| crystal | system | functional | result |
|---|---|---|---|
| gaseous W(CO)5(SMe2)⁺ | doublet, cation of: pentacarbonyl(dimethyl sulfide)tungsten | ωB97X-D3(BJ) | highest Hirshfeld spin population among the CO ligands 0.13; Hirshfeld spin population on the dimethyl sulfide ligand 0.09 |
| gaseous Co(CF3)(CO)3⁺ | doublet, cation of: tricarbonyl(trifluoromethyl)cobalt | ωB97X-D3(BJ) | highest Hirshfeld spin population among the CO ligands 0.00 |